Computed values

monoclinic Ti4UCa3O12 in Pm by r2SCAN+U → volume 11.4 Å³ per atom